Calculated properties

ordered Ga0.25Al0.75N (Pm, monoclinic), ordered Pm structure with 42% unlike-atom pairs | PBEsol | energy relative to the Pm order with 33% unlike pairs: 0.185 meV/atom
ordered Cd0.625Hg0.375Te (Pm, monoclinic), ordered Pm structure with 46% unlike-atom pairs | r2SCAN | energy relative to the Pm order with 33% unlike pairs: 0.594 meV/atom